Simulation summary

BeHgTe2 [Pmc2_1]
functional: DFT (r2SCAN)
powder SHG coefficient: 57.8 pm/V
d_max for E(2ω) ∥ E(ω): 113 pm/V
Miller δ: 0.102 pm/V

CuS2Tm [Pnma]
functional: DFT (r2SCAN)
powder SHG coefficient: 0.00 pm/V
d_max for E(2ω) ∥ E(ω): 0.00 pm/V

KF·2H2O [Pmc2_1]
functional: DFT (r2SCAN)
powder SHG coefficient: 0.14 pm/V
d_max for E(2ω) ∥ E(ω): 0.23 pm/V
Miller δ: 0.186 pm/V

ST12 Ge
functional: DFT (r2SCAN)
powder SHG coefficient: 0.00 pm/V
d_max for E(2ω) ∥ E(ω): 0.00 pm/V